## NbW (Cmme)
GGA-PBEsol results
density of states N(E) averaged over approximately E_F ± 0.2 eV: 0.625 states/eV per atom
Fermi velocity averaged over the Fermi surface: 6.206 10⁵ m/s